We ran B3LYP-D4/C-PCM with 12 explicit outer waters on the water-solvated [Pb(H<sub>2</sub>PO<sub>4</sub>)<sub>2</sub>(H<sub>2</sub>O)<sub>3</sub>] complex (roughly square pyramidal, singlet, ligand bound by 2 phosphoryl O, protonated at phosphoryl O ×4; ligand, in any protonation state: phosphate) and found that its mean Pb–O_phosphoryl distance is 2.431 Å, its mean bond length ⟨Pb–O<sub>w</sub>⟩ is 2.682 Å, its number of solute–outer water hydrogen bonds with the solute as donor is 5 and its number of H-bonds accepted by the solute from the outer waters is 7.